DFT results

| Formula | Space group | System | Theory | Remark | net magnetic moment μ [μB/atom] |
|---|---|---|---|---|---|
| Sn$_2$Mn$_3$ | Pnma | +3.6% shear strain between [100] and [010] | r²SCAN | - | 2.13 |
| Co$_4$MnV$_5$ | P4/mmm | - | r²SCAN | doubtful | 0.78 |